DFT results

[HSE06-D3(BJ)//r2SCAN+rVV10 with a CCSD(T) cluster correction] α-cristobalite SiO2(101) surface with 4.9 single silanols/nm², etch step (*CH2)2(*O)SiF + HCl(g) → (*CH2)2SiClF + *OH (HCl breaking the Si-O back bond; CH2 in place of two of the site's O neighbours), supercell cross-section 1.63 nm² (remark: not checked against measurements): E_ads = E(surface + reactant) − E(surface) − E(reactant) = -0.49 eV, energy of reaction (infinitely separated reactants to product) = 0.54 eV
[HSE06-D3(BJ)//r2SCAN+rVV10 with a ωB97M-V cluster correction] (0001) surface of β-Si3N4 terminated by NH2 (6.0 nm⁻²) and NH (6.0 nm⁻²), etch step (*N)2(*NH)Si(OCH3) + HF(g) → (*N)2SiF(OCH3)···*NH2 (HF adding across the Si-N back bond (to *NH)), supercell cross-section 1.50 nm² (remark: not checked against measurements): E_ads = E(surface + reactant) − E(surface) − E(reactant) = -0.71 eV, energy of reaction (infinitely separated reactants to product) = 0.44 eV
[RPBE//r2SCAN+rVV10] otherwise hydrogen-terminated Si(001) 2x1 surface, reaction Ge2H6(g) → GeH3* + GeH3* (dissociative adsorption) at neighbouring atoms of two dimers in one row (bare Si and bare Si), periodic surface cell, 2.36 nm² (remark: not checked against measurements): adsorption energy before reaction, E(adsorbed) − E(separated) = 0.33 eV, E_rxn (product vs. separated reactants) = -2.05 eV
[HSE06-D3(BJ)//r2SCAN+rVV10] GaN(0001), with three Cl for every four top Ga atoms, etch step *GaCl + HCl(g) → *GaCl-Cl + H (on 1 N) (HCl splitting its H-Cl bond), one N at the site coordinated before the step to Ga at 1.93, 1.94, 1.95 and 1.98 Å, 1.05 nm² simulation cell (remark: not checked against measurements; the polar slab has an unscreened field): E_ads of the reactant prior to reaction (more negative = stronger binding) = -0.22 eV, product energy with respect to the separated reactants = 0.77 eV
[r2SCAN+rVV10] Si0.5Ge0.5(100)-(2×1), with one H on each dimer atom, etch step (*Si)2(*SiH)GeH + Cl2(g) → (*Si)(*SiH)GeHCl + *SiCl (Cl2 breaking the Ge-Si back bond), at a site where one Ge atom starts bonded to H at 1.54, Si at 2.40, Si at 2.41, Si at 2.44 Å, 1.22 nm² cell (remark: not checked against measurements; one random arrangement of the alloy): E_ads of the reactant prior to reaction (more negative = stronger binding) = -0.30 eV, energy of reaction at the most stable site found, referenced to the separated reactants = -1.98 eV
[rev-vdW-DF2//r2SCAN+rVV10] clean α-Al2O3(0001) surface, etch step *Al + *OH + HBr(g) → *Al-Br + H2O(g) (HBr turning OH into H2O; once the site has reacted with 1 HBr), supercell cross-section 1.37 nm² (remark: not checked against measurements): E_ads = E(surface + reactant) − E(surface) − E(reactant) = -0.93 eV, reaction energy from separated reactants to separated products = 0.47 eV, ΔE (separated reactants → adsorbed products) = -0.98 eV, E_des of the gaseous product = 1.44 eV
[r2SCAN+rVV10] otherwise unpassivated GaAs(110) surface, reaction PH3(g) + CH3* → PH2* + CH4(g) (exchange with a surface group; the molecule's H atom bonds to the surface group's C atom, and the rest of the molecule stays on the surface) at a surface Ga atom, with an H-terminated As neighbour, 1.35 nm² supercell (remark: not checked against measurements): adsorption energy before reaction, E(adsorbed) − E(separated) = -0.90 eV, reaction energy from separated reactants to separated products = -0.71 eV, ΔE_rxn from the separated reactants to the adsorbed products, prior to desorption = -0.94 eV, energy required to desorb the gaseous product = 0.23 eV
[r2SCAN+rVV10] bare Ru(0001), etch step CCl4(g) → CCl3 (on 2 Ru) + Cl (on 3 Ru), where the CCl3 is held only through its Cl, with no bond from its C to the surface (CCl4 breaking its C-Cl bond), 1.01 nm² cell (remark: not checked against measurements): E_ads of the reactant prior to reaction (more negative = stronger binding) = -1.63 eV